Simulation summary

corundum (Al2O3), substitutional C on the O site (CO), spin magnetic moments of 2 and 1 μB in charge states 0 and -1, respectively; r2SCAN (remark: such values missed their lab check); Franck–Condon relaxation energy in charge state 0 after a vertical transition from charge state -1: 1.35 eV; Huang–Rhys factor in charge state 0, starting from the geometry of charge state -1: 19; effective phonon energy ħΩ in charge state 0, along the 0/-1 configuration coordinate: 61 meV; Franck–Condon relaxation energy in charge state -1 after a vertical transition from charge state 0: 1.42 eV; Huang–Rhys factor in charge state -1, starting from the geometry of charge state 0: 20; effective phonon energy ħΩ in charge state -1, along the 0/-1 configuration coordinate: 64 meV
4H-CSi, pair made of substitutional Ge on the Si site and a missing Si atom (GeSi–VSi), hexagonal–hexagonal Si site pair, spin magnetic moment 3 μB at charge -1 and 2 μB at charge -2, in a higher-lying local minimum at charge -2; HISS (remark: the spin is unsure; the pair isn't bound at some charges; such values missed their lab check); Franck–Condon relaxation energy in charge state -1 after a vertical transition from charge state -2: 0.42 eV; Huang–Rhys factor in charge state -1, starting from the geometry of charge state -2: 6.5; effective phonon energy ħΩ in charge state -1, along the -1/-2 configuration coordinate: 58 meV; Franck–Condon relaxation energy in charge state -2 after a vertical transition from charge state -1: 0.45 eV; Huang–Rhys factor in charge state -2, starting from the geometry of charge state -1: 6.3; effective phonon energy ħΩ in charge state -2, along the -1/-2 configuration coordinate: 64 meV
HfO4Zr (Pc, monoclinic), pair made of substitutional Al on the Zr site and a H interstitial defect (Al_Zr–H_i), total spin moment of 1 μB in the -1 charge state and 0 μB in the -2 charge state, with a metastable structure in the -1 charge state; HISS (remark: one charge is never the lowest (negative U); such values missed their lab check); Franck–Condon relaxation energy in charge state -1 after a vertical transition from charge state -2: 2.09 eV; Huang–Rhys factor in charge state -1, starting from the geometry of charge state -2: 72; effective phonon energy ħΩ in charge state -1, along the -1/-2 configuration coordinate: 26 meV; Franck–Condon relaxation energy in charge state -2 after a vertical transition from charge state -1: 2.57 eV; Huang–Rhys factor in charge state -2, starting from the geometry of charge state -1: 76; effective phonon energy ħΩ in charge state -2, along the -1/-2 configuration coordinate: 32 meV
diamond cubic Si, pair made of Sn on a lattice site and a C interstitial defect (Sn_Si–C_i), spin magnetic moments of 1 and 0 μB in charge states +1 and 0, respectively; r2SCAN (remark: such values missed their lab check); Franck–Condon relaxation energy in charge state +1 after a vertical transition from charge state 0: 0.08 eV; Huang–Rhys factor in charge state +1, starting from the geometry of charge state 0: 2.9; effective phonon energy ħΩ in charge state +1, along the +1/0 configuration coordinate: 28 meV; Franck–Condon relaxation energy in charge state 0 after a vertical transition from charge state +1: 0.09 eV; Huang–Rhys factor in charge state 0, starting from the geometry of charge state +1: 3.0; effective phonon energy ħΩ in charge state 0, along the +1/0 configuration coordinate: 29 meV